formula & symmetry & method & result \\
\hline
monoclinic SiTeSe & C2/m & r²SCAN+rVV10 & occupied Se 4p band center relative to the Fermi level -3.39 eV \\
cubic Fe3Nb & Fm-3m & r²SCAN + spin-orbit coupling & spin magnetization 1.31 T \\
monoclinic C3H2CuN7 & P2_1/c & r²SCAN+rVV10 & average atomic basin volume of copper from Bader analysis 13.8 Å^3; average atomic basin volume of carbon from Bader analysis 7.0 Å^3; average atomic basin volume of nitrogen from Bader analysis 12.1 Å^3; average atomic basin volume of hydrogen from Bader analysis 3.8 Å^3 \\
orthorhombic CoBaSb2 & Cmcm & r²SCAN+rVV10 & size of the spin moment per cobalt atom with spin-orbit interaction included 1.20 μB \\
monoclinic Y3PTe2 & C2/m & r²SCAN+rVV10 & R at λ = 450 nm 24 %; R at λ = 550 nm 24 %; R at λ = 633 nm 20 %; R at λ = 650 nm 21 % \\
rhombohedral Tl6TeO6 & R-3 & DFT-r2SCAN & band-gap shift per unit pressure -28.2 meV/GPa; calculated band gap volume deformation potential 0.94 eV; calculated volume deformation potential of the minimum direct band gap 0.88 eV; bulk modulus B 33.3 GPa \\
orthorhombic IrRhPdS4 & Imma & DFT-r2SCAN & average atomic basin volume of palladium from Bader analysis 20.1 Å^3; average atomic basin volume of rhodium from Bader analysis 13.9 Å^3; average atomic basin volume of iridium from Bader analysis 15.3 Å^3; average atomic basin volume of sulfur from Bader analysis 18.2 Å^3 \\
monoclinic Fe2Cs6O5 & C2/m & r²SCAN+U+rVV10 & maximum local spin magnetic moment μ_spin within a sphere 3.20 μB \\